DFT-PBE gives the (100) surface of Ni3Fe (Pmmn) (6.1 Å film) a WF of 5.01 eV.
DFT (r2SCAN) gives a (100)-oriented surface of orthorhombic copper germanium selenide (8.0 Å film) a WF of 5.19 eV.
DFT (r2SCAN) predicts that a (0001)-oriented surface of Co<sub>3</sub>Ga (P6<sub>3</sub>/mmc, #194) (6.1 Å film) has a WF of 4.89 eV.
DFT (r2SCAN) gives a (110)-oriented surface of thorium digermanide (I4<sub>1</sub>/amd, #141) (4.3 Å film) a WF of 3.63 eV.
DFT (LDA) predicts that an iodine-on-selenium substitution (site 1 of 3) in a sheet of arsenic selenide (8.33% I) (remark: doubtful) has a WF of 4.48 eV.
DFT-PBEsol gives a phosphorus-on-sulfur substitution in a sheet of Al<sub>4</sub>Te<sub>2</sub>SeS (1 in 4) (remark: doubtful) a WF of 4.97 eV.
DFT-PBEsol gives a (11-20)-oriented surface of CuPt-ordered Ga<sub>2</sub>PAs (R3m, #160) (6.0 Å film) a WF of 4.86 eV.
DFT (LDA) gives a (001)-oriented surface of tetragonal lanthanum dicarbide (I4/mmm, #139) (9.8 Å film) a WF of 4.39 eV.
DFT-PBEsol gives a (11-20)-oriented surface of TaNbN<sub>2</sub> (P-6m2, #187) (4.4 Å film) a WF of 4.16 eV.
DFT-PBEsol predicts that a (10-10)-oriented surface of TiCrAlC (P-3m1, #164) (5.1 Å film) (remark: doubtful) has a WF of 4.41 eV.
r2SCAN+rVV10 gives a (110)-oriented surface of TiZrCN (P4/mmm, #123) (6.7 Å film) a WF of 3.02 eV.
DFT-PBEsol predicts that a (100)-oriented surface of LiYAlSi<sub>2</sub> (Imm2, #44) (6.0 Å film) has a WF of 3.88 eV.
DFT-PBEsol predicts that a thin (100)-oriented layer of Sc<sub>3</sub>In<sub>2</sub>N<sub>5</sub> (about 9 Å thick ({211} on the underlying cubic axes), with Y for the outermost Sc) has a WF of 3.19 eV.
DFT (LDA) gives an atomically thin sheet of NbW<sub>3</sub>S<sub>4</sub>Se<sub>4</sub> a WF of 5.74 eV.
rev-vdW-DF2 gives an atomically thin sheet of GST124 (R3m, #160) (2 layers) (remark: doubtful) a WF of 4.40 eV.
DFT-PBE predicts that a (110)-oriented surface of Nb<sub>5</sub>CN<sub>4</sub> (I4/m, #87) (14.8 Å film) has a WF of 3.28 eV.
DFT (r2SCAN) gives a phosphorus-on-sulfur substitution in a sheet of Nb<sub>2</sub>CS<sub>2</sub> (12.5% P) (remark: doubtful) a WF of 6.00 eV.
PW91 predicts that a (110)-oriented surface of CdIn (P4/nmm, #129) (8.9 Å film) has a WF of 3.78 eV.
DFT (r2SCAN) predicts that the (010) surface of CoNiCuAl3 (Amm2) (4.1 Å film) has a WF of 4.81 eV.
DFT-PBEsol gives the (111) surface of L12 Fe3Pd (Pm-3m) (6.5 Å film) a WF of 4.81 eV.
DFT (r2SCAN) gives a (100)-oriented surface of TiNiGe<sub>2</sub> (Pmn2<sub>1</sub>, #31) (5.8 Å film) a WF of 4.56 eV.
DFT (LDA) predicts that an atomically thin sheet of yttrium monochloride (R-3m, #166) (2 layers) has a WF of 5.05 eV.
DFT-PBE predicts that a (001)-oriented surface of OsSbS (P2<sub>1</sub>/c, #14) (8.7 Å film) has a WF of 4.55 eV.
AM05 predicts that the (001) surface of Ta2WSi6 (C222) (19.6 Å film) has a WF of 3.90 eV.